First-principles data

Ti5Se3Te (space group No. 87), configurationally random alloy | r2SCAN | formation energy from the elements: -1.06 eV/atom
Y2V2O7 (space group No. 227) | r²SCAN+U | formation energy from the elements: -3.21 eV/atom
CuAlOSe (space group No. 129) | r2SCAN | formation energy from the elements: -1.22 eV/atom
ZrSnTe (space group No. 129) | r2SCAN | formation energy from the elements: -0.78 eV/atom